Calculated properties

| Formula | Space group | Case | measured | Theory | Remark | Result |
|---|---|---|---|---|---|---|
| HgAsP | R3m | - | - | DFT (PBEsol) | - | unit-cell parameter a 3.391 Å; unit cell dimension c 21.50 Å; crystallographic density D<sub>x</sub> 7.130 g/cc; average nearest-neighbour interatomic distance 2.709 Å; minimum nearest-neighbour distance 2.368 Å |
| ordered InP<sub>0.2</sub>As<sub>0.6</sub>Sb<sub>0.2</sub> | C2 | Si substituting for As (SiAs) (site 2 of 3), substitution level 1/9 | - | DFT (LDA) | doubtful: it includes the strain energy of another functional's geometry | substitution energy 1.43 eV |
| hexagonal Ga2S3 | P61 | Li substituting for Ga (site 1 of 2), 1 in 12 | undoped Ga2S3 (α): optical gap 3.42 eV (77 K) | hybrid DFT (HSE06) | - | computed largest gap near E<sub>F</sub> 2.911 eV; computed E<sub>LUMO</sub> − E<sub>HOMO</sub> 2.911 eV |
| Pt<sub>3</sub>Ag<sub>5</sub> | P4/mmm | - | - | DFT (r2SCAN) | - | DOS near E<sub>F</sub> (about ±0.2 eV) 0.704 states/eV per atom |
| Au3Cu2 | I4/mmm | Li substituting for Cu, 1 in 10 | - | DFT (r2SCAN) | - | DOS near E<sub>F</sub> (about ±0.4 eV) 0.247 states/eV per atom |
| SnSi4 | Cm | neutral Si interstitial, 30-atom cell, Sn-rich | - | vdW-DF3-opt1 | doubtful: it includes the strain energy of another functional's geometry | defect formation enthalpy ΔH<sub>f</sub> 2.71 eV |
| CoNiAgCu | Pmm2 | Pd substituting for Ag (PdAg), substitution level 1/8 | - | r²SCAN+rVV10 | - | DOS near E<sub>F</sub> (about ±0.4 eV) 0.685 states/eV per atom; spin polarization near the Fermi level -55.75 %; total spin magnetic moment of the cell 20.05 μ_B; maximum atom-resolved spin moment 2.071 μ_B |
| TiIrGa5 | P4/mmm | - | - | DFT (PBEsol) | - | ΔH<sub>f</sub> -0.40 eV atom⁻¹ |
| Ba<sub>3</sub>Ti<sub>2</sub>O<sub>6</sub> | I4/mmm | (101) surface, 7.8 Å thick | - | HSEsol | doubtful: it includes the strain energy of another functional's geometry | surface energy per unit area 0.98 J/m² |
| TiPt<sub>2</sub> | Immm | (010) surface, 9.4 Å thick | - | HSE03+SOC | - | E<sub>vac</sub> − E<sub>F</sub> 4.55 eV |
| MnCo3Ga2 | Cmmm | neutral Co vacancy (14-fold site), 24-atom cell | - | hybrid DFT (HSE06) | - | maximum atom-resolved spin moment 3.829 μ_B |
| InAl2As2Sb | Pm | Sn substituting for In (next to 3 As and 1 Sb), 1 in 4 | - | DFT (r2SCAN) | doubtful | substitution energy 1.24 eV |
| Ni<sub>7</sub>RuSi<sub>12</sub> | C222 | - | - | MACE-MPA-0 (machine-learned potential) | - | average volume per atom 12.7 Å³ per atom |
| ScPd<sub>2</sub>In<sub>2</sub> | P-3m1 | (0001) surface, 10.9 Å thick | - | hybrid DFT (HSE06) | - | computed band gap E<sub>g</sub> 0.00 eV |
| Ba<sub>2</sub>ScAsO<sub>6</sub> | Fm-3m | - | - | DFT (LDA) | - | computed largest gap near E<sub>F</sub> 2.587 eV; computed E<sub>LUMO</sub> − E<sub>HOMO</sub> 2.587 eV |
| NbTe<sub>4</sub> | C2/c | Fe substituting for Nb (FeNb), substitution level 1/6 | - | DFT (PBEsol) | - | unit-cell parameter a 9.183 Å; unit-cell parameter b 9.185 Å; unit cell dimension c 6.807 Å; average distance from the dopant site to its 8 nearest neighbors 2.793 Å; change in average atomic volume 0.216 % |
| Sb<sub>2</sub>AsTeSe | C2/m | - | - | HSE06+D3(BJ) | doubtful: it includes the strain energy of another functional's geometry | ΔH<sub>mix</sub> relative to Sb<sub>2</sub>AsTe<sub>2</sub> (C2/m) and Sb<sub>2</sub>AsSe<sub>2</sub> (C2/m) 15.24 meV per atom |
| ordered In<sub>0.4</sub>Al<sub>0.6</sub>P<sub>0.6</sub>Sb<sub>0.4</sub> | R3m | - | - | HISS | - | computed minimum direct band gap 0.563 eV; reciprocal of the direction-averaged inverse hole effective mass 0.231 m₀ |
| Fe2PdNi | I4/mmm | - | - | DFT (r2SCAN) | without LO-TO splitting | top zone-centre optical mode 273 cm-1 |
| BeCd4SSe4 | R3m | (11-20) surface, 4.1 Å film | - | DFT (r2SCAN) | - | surface energy per unit area 0.26 J/m² |
| ordered W<sub>0.5</sub>Mo<sub>0.5</sub>S<sub>1.25</sub>Te<sub>0.75</sub> | Pm | Bi substituting for Te (BiTe) (site 1 of 3), substitution level 1/6 | - | HSE06+D3(BJ) | - | computed largest gap near E<sub>F</sub> 0.458 eV; computed E<sub>LUMO</sub> − E<sub>HOMO</sub> 0.000 eV |
| V<sub>3</sub>W<sub>3</sub>Cr<sub>2</sub> | Immm | - | - | PET-OMat-S (machine-learned potential) | - | Voigt–Reuss–Hill shear modulus 80.73 GPa; Hill Young's modulus E<sub>H</sub> 217.6 GPa; ν<sub>VRH</sub> 0.347; longitudinal sound velocity v<sub>l</sub> (polycrystalline) 5.370 km/s; v<sub>t</sub> (polycrystal) 2.596 km/s; Θ<sub>D</sub> (elastic) 360.4 K |
| YSeO<sub>3</sub>F | P2<sub>1</sub>/c | (001) surface, 7.0 Å thick | - | SevenNet-0+D3(BJ) (machine-learned potential) | - | surface energy per unit area 0.61 J/m² |
| Y<sub>5</sub>Rh<sub>2</sub>Pd | Fmmm | neutral Pd antisite on the Rh site (PdRh), 32 atoms/cell | - | DFT (r2SCAN) | - | DOS near E<sub>F</sub> (about ±0.4 eV) 0.814 states/eV per atom |